Calculated properties

compound	symmetry	system	method	remark	result
V4SiSe4S4	F-43m	-	r²SCAN	-	V RMS displacement per axis at 298 K 0.084 Å; Si RMS displacement per axis at 298 K 0.078 Å; Se RMS displacement per axis at 298 K 0.081 Å; S RMS displacement per axis at 298 K 0.088 Å
AsNSr<sub>4</sub>Te	Cmcm	holes	r2SCAN+SOC	The undoped crystal's own electrons and holes change the coefficient by 10 μV/K or more up to 10¹⁸ per cm³ at 600 K and up to 10¹⁹ at 900 K, and the second set's often at heavier doping and lower temperature too. Those values hang on the gap, and on giving electrons and holes the same relaxation time. r2SCAN usually makes a gap too narrow. HSE06 gives these bands a gap of 1.13 eV	Seebeck coefficient at 900 K and a carrier concentration of 1e+18 cm⁻³ 120 μV K⁻¹; Seebeck coefficient at 900 K and a carrier concentration of 1e+19 cm⁻³ 447 μV K⁻¹; Seebeck coefficient at 900 K and a carrier concentration of 1e+20 cm⁻³ 278 μV K⁻¹; Seebeck coefficient at 900 K and a carrier concentration of 1e+21 cm⁻³ 112 μV K⁻¹